2H-molybdenum disulfide (P63/mmc), O at an interstitial site | HSE06 (remark: a further charge may be stable; a lower state may be missing; this method missed its lab check) | only stable charge 0.00 e
zinc-blende GeSi, Bi atom occupying a Si lattice site, ordered structure, +1 charge state, defect concentration 1×10²⁰ cm⁻³, electron-phonon scattering neglected | PBEsol (partly with r2SCAN force constants) + T-matrix and Boltzmann transport (remark: the same calculation in r2SCAN missed its lab check on dopants that give free carriers; from a small supercell, whose images affect the defect strongly; the real, disordered material conducts heat much less well) | lattice thermal conductivity at 200 K 49.1 W/(m K) | lattice thermal conductivity at 400 K 30.6 W/(m K) | lattice thermal conductivity at 600 K 22.9 W/(m K)
amorphous InGaZnO4, O atom (bonded to 1 Ga and 3 Zn; 2.89 Å from the defect) at an O vacancy (charge +2; the missing O was bonded to 1 Ga and 2 Zn; nearest metals Zn at 2.0 Å, Zn at 2.0 Å, Ga at 2.6 Å, Ga at 2.9 Å and In at 3.7 Å) | HSE06 on r2SCAN geometries (remark: such values missed their lab check; a learned potential made the glass; includes a lasting rearrangement of the glass) | quadrupole coupling C_Q of ¹⁷O -2.07 MHz
shorted SrRuO3(001)/PbTiO3(001)/SrRuO3(001) MFM stack (tetragonal P4mm ferroelectric, SrO electrode termination), TiO2-terminated film of 17 cation planes under -2% biaxial strain, cubic perovskite SrRuO3 electrodes coherently strained to the film, sharp interfaces, monodomain | LDA on r2SCAN+rVV10 geometries (remark: the same calculation in r2SCAN+rVV10 missed its lab check; sensitive to spin; carriers spilled into the film in r2SCAN+rVV10, so barriers and fields reflect a pinned band edge, not the interface; includes any change in the interface's bonding) | change in the electron barrier on polarization switching (pointing away from the electrode minus toward it) 1.86 eV
Al(N(CH3)2)2(Cp)* → Al(N(CH3)2)2* + (Cp)* on the Al/Ni-terminated NiAl(110) surface | r2SCAN+rVV10//rev-vdW-DF2 (remark: this method puts whole depositions too far uphill) | reaction energy (each species adsorbed separately) -0.25 eV
reaction TaCl(NH2)(g) + e⁻ → TaCl⁻(g) + NH2(g) | B2GP-PLYP-D3(BJ)//ωB97X-D3(BJ) (remark: not checked against measurements; a ground state's spin is unsure) | thermochemical threshold energy at 0 K 3.51 eV
gaseous SnMeBr3⁺, doublet, cation of: tribromo(methyl)tin | ωB97X-D3(BJ) | zero-point energy 1.065 eV | lowest harmonic wavenumber 60 cm-1 | highest harmonic wavenumber 3206 cm-1
LaF3(0001), reaction La* + 3 F* + 2 SiH4(g) → La vacancy + LaH2F(g) + 2 SiH3F(g) at a top La atom (originally bonded to 9 F), 1.33 nm² cell | rev-vdW-DF2//r2SCAN+rVV10 (remark: r2SCAN+rVV10 missed its lab check on which materials etch) | overall reaction energy per atom removed 8.17 eV